amorphous InGaZnO4 of low density (5.53 g/cm³), O atom (bonded to 3 In; 2.70 Å from the defect) at an O vacancy (charge +2; the missing O was bonded to 2 In and 1 Ga; nearest metals In at 2.5 Å, Ga at 3.0 Å, In at 3.0 Å, Zn at 3.1 Å and In at 3.3 Å) by r2SCAN (remark: such values missed their lab check; a learned potential made the glass) -> ¹⁷O NMR quadrupolar coupling parameter C_Q 6.12 MHz, quadrupolar asymmetry parameter ηQ 0.18